Calculations on a Zn atom (bonded to 5 O; 3.12 Å from the defect) at interstitial H (charge -1; as H on metal; nearest metals Zn at 1.7 Å, Zn at 1.8 Å, Ga at 3.1 Å, Zn at 3.1 Å and Ga at 3.2 Å) in amorphous In-Ga-Zn oxide (In:Ga:Zn = 3:2:1) with DFT (r2SCAN) (remark: such values missed their lab check; a learned potential made the glass; usually not the lowest form at this charge) yield a zinc-67 quadrupolar coupling C_Q of -7.4 MHz and an EFG tensor asymmetry of 0.87.
Calculations on Pt on Al's site in wurtzite AlN (P63mc) (charge -2, spin 1/2, about C1 symmetry, nucleus: N with 4 Al at 1.88 to 1.91 Å, 3.21 Å from the atom with the most spin) with hybrid DFT (HSE06) (remark: the sign means little, as η is near 1) yield a ¹⁴N NQCC of 0.15 MHz and an asymmetry parameter of the electric-field-gradient (EFG) tensor of 0.91.
With TASK on r²SCAN geometries, we obtain for heavily doped SiGe (F-43m) with 3.12% substitution of Ge by V ([V] = 7.3×10²⁰ cm⁻³) (ordered alloy, neutral dopants in a periodic supercell, undoped r2SCAN lattice parameters, without SOC) (remark: not checked against measurements) a change in VBM energy due to doping, with the host atom cores as reference of -0.061 eV, an unfolded spectral weight of the valence band maximum of 84 %, a proportion of the VBM wavefunction residing on V of 11 % and an E_v(minority spin) − E_v(majority spin) of 0.226 eV.
Calculations on Cl trapped at a vacancy in Nb (Im-3m) (vacancies in equilibrium, under 1 bar of Cl2, if no compound forms) with RPBE on rescaled r²SCAN geometries (remark: not checked against measurements) yield a log₁₀ c_eq (dissolved Cl atoms per host atom, T = 100 °C) of -23.0, a log₁₀ c_eq (dissolved Cl atoms per host atom, T = 400 °C) of -14.3 and a log₁₀ c_eq (dissolved Cl atoms per host atom, T = 800 °C) of -10.2.
With PBEsol ΔSCF on r²SCAN+rVV10 geometries, we obtain for a surface Ti atom (bonded to 8 Si, and to C of the adsorbate; level with the adsorbate-free surface's top heavy atom) beside reacted SiMe3F (split into C3H9Si (on Si and Ti) and F (on Ti)) on pristine (001) facet of C54-type TiSi2 (surface coverage 0.64 nm⁻²) (remark: its lab check passed, but had no case like this; the thin slab distorts; the surface is metastable, as it has a lower form; its calibration, in a metal, may not carry over; other products may be lower) a binding energy of the Ti 2p3/2 photoemission line (zero at the Fermi level, calibrated using one measured line) of 453.88 eV.
Calculations on Y on Al's site in Al3Sc (Pm-3m) (rich limits set by the pure elements or spontaneous vacancies, ignoring other compounds) with RPBE on r²SCAN geometries (remark: not checked against measurements) yield an Y impurity formation energy in the Al-rich limit, referenced to bulk Y of 1.65 eV and an Y impurity formation energy in the Sc-rich limit, referenced to bulk Y of 1.07 eV.
With PBE0-D3(BJ)/SMD//B3LYP-D4, we obtain for aqueous Si-N bond scission in Si(NH2)2(OH)-NH2 (a cluster representing silicon nitride) by H3PO4 in the presence of H3O⁺ (associative mechanism, 3 additional explicit waters, preformed etchant complex at 1 mol/L) (remark: this method missed its lab check; no saddle was found, so a constrained structure stands in for it) an activation free energy from the separated reactants to the first transition state (Si–O bond formation) at 25 °C of -28.3 kJ mol⁻¹.
Calculations on a Mo atom (in Cl2MoO2; bonded to 2 O and 2 Cl, and to Ge of the surface) of reacted MoO2Cl2 (inserted into a surface Ge-Ge bond) on H-covered Ge(100)-p(2×1) with all dimers doubly occupied (one H per dimer Ge) (surface coverage 0.78 nm⁻²) with r²SCAN ΔSCF on r²SCAN+rVV10 geometries (remark: not checked against measurements; other products may be lower; less sure, as electrons probably drifted into a level that the hole pulls down; less sure for a transition metal in a compound) yield a Mo 3d5/2 binding energy minus that of Mo coordinated by 2 O and 2 Cl in gas-phase MoO2Cl2 of -3.99 eV and a Mo 3d5/2 final-state shift with respect to Mo bonded to 2 O and 2 Cl in the free MoO2Cl2 molecule of -3.16 eV.
Calculations on CH3CH(CH3)OH(ads) → CH3CH(CH3)O(ads) + H(ads) on Ru(0001) at a CO precoverage of 9.8 nm⁻² (simulation cell of 1.02 nm² in the surface plane) with harmonic transition-state theory on optB88-vdW//rev-vdW-DF2 (remark: the same calculation in rev-vdW-DF2 missed its lab check on clean surfaces' barriers; the barrier may be too high, as the path starts above the reactants' lowest state; may be too fast, as any rise to the separated fragments isn't counted) yield a log₁₀ of the forward rate constant k_f (s⁻¹) at 200 °C of 3.1, a log₁₀ of the forward rate constant k_f (s⁻¹) at 300 °C of 4.7 and a log₁₀ of the forward rate constant k_f (s⁻¹) at 400 °C of 5.9.
With DD-PBE0 on HSE06 geometries, we obtain for a boron-on-nitrogen antisite defect adjacent to substitutional carbon on the nitrogen site (BN–CN) in h-BN (P63/mmc) (at the measured lattice, charge 0, spin 1/2, about C1 symmetry, nucleus: B with 1 N at 1.38 Å, 1 C at 1.50 Å and 1 B at 1.59 Å, 1.59 Å from the atom with the most spin) a ¹¹B Fermi contact term A_iso of 18.5 MHz, a ¹¹B anisotropic hyperfine constant b (A∥ = a + 2b) of 10.8 MHz, a nuclear quadrupole coupling constant of ¹¹B of -3.31 MHz and a ∫(ρ↑ − ρ↓) dV over the atom's Voronoi cell of 0.119 electrons.
With DD-PBE0 on HSE06 geometries, we obtain for substitutional fluorine on the oxygen site adjacent to substitutional niobium on the hafnium site (FO–NbHf) in m-HfO2 (charge 0, spin 1, on the O site with 3 Hf at a mean 2.08 Å, about C1 symmetry, nucleus: Nb with 6 O at 2.09 to 2.27 Å and 1 F at 2.22 Å, part of the defect and with the most spin) (remark: transition-metal guests' couplings missed their lab check; much of the isotropic part may be the PAW potential's error; the PAW potential put a test molecule's isotropic part far off; the orbital term is left out, and may be large) a ⁹³Nb Fermi contact hyperfine coupling a_iso of -267 MHz.
Calculations on a near-interface V_O–S defect in the m-HfO2(001)/a-SiO2 stack (m-HfO2 side of interface 1, defect-interface separation 0.7 Å) with hybrid DFT (HSE06) (remark: one site in one model; the passivant doesn't stay bonded at the defect) yield a net spin magnetic moment in charge state +5 of 1 μB, a shortest bond distance from the S atom, to a neighbouring O, charge state +5 of 1.502 Å, an intrinsic atomic orbital (IAO) partial charge of S in charge state +5 of 1.27 e and a largest local magnetic moment by Hirshfeld analysis, on S, charge state +5 of 0.50 μB.
With HSE06 on r²SCAN geometries, we obtain for an O atom (bonded to 2 In and 1 Ga; 3.47 Å from the defect) at interstitial H (charge +1; as a hydroxyl; nearest metals Ga at 2.6 Å, Zn at 2.6 Å, In at 2.7 Å, In at 2.7 Å and In at 2.7 Å) in non-crystalline In–Ga–Zn oxide with [In]:[Ga]:[Zn] = 2:3:1 (remark: such values missed their lab check; a learned potential made the glass; the structure isn't a minimum in HSE06; includes a lasting rearrangement of the glass) a ¹⁷O NMR quadrupolar coupling parameter C_Q of 4.53 MHz.
Calculations on the aqueous cleavage of the Si-O bond of Si(OSiH3)F2-OSiH3 (a cluster model of SiO2) by HF2⁻ (4 further explicit waters, etchant at 1 mol/L, associative path) with PBE0-D3(BJ)/SMD//B3LYP-D4 (remark: this method missed its lab check) yield a reactant-complex free energy at 25 °C, referenced to the free reactants of 32.8 kJ mol⁻¹, a G_rel of the 1st intermediate (adduct, T = 25 °C, referenced to separated reactants) of 4.6 kJ mol⁻¹, a ΔG_TS2 (Si-F bond forming + H transfer, T = 25 °C, relative to the free reactants) of 32.6 kJ mol⁻¹, a second-intermediate free energy referenced to the free reactants (adduct, 25 °C) of 6.7 kJ mol⁻¹, a G(INT3, adduct) − G(separated reactants) at 25 °C of 3.3 kJ mol⁻¹ and a G(TS4) − G(separated reactants) for Si-O cleavage at 25 °C of 22.5 kJ mol⁻¹.
With PBEsol (partly with r²SCAN force constants) + T-matrix and Boltzmann transport, we obtain for the arsenic interstitial (As_{i}) in alpha-BeO (1×10²⁰ cm⁻³ of defects in the +3 charge state, neglecting phonon-carrier scattering) (remark: the same calculation in r2SCAN missed its lab check on dopants that give free carriers; the defect's scattering is probably a little low) an in-plane (⊥ c) lattice thermal conductivity at 300 K of 95.4 W m⁻¹ K⁻¹ and a κ_L ∥ c at 300 K of 99.8 W m⁻¹ K⁻¹.
With r²SCAN+rVV10, we obtain for (Zn, Si) co-doped layered hexagonal Al0.67Sc0.33N with 8.33% Zn and 8.33% Si on the cation sites, layers held flat (zero stress, one Al24Sc16Si4Zn4N48 special quasirandom structure (SQS)) an effective CN of Zn of 4.5, a mean bond length around Zn of 2.084 Å, an effective CN of N of 4.3 and a mean bond length around N of 1.997 Å.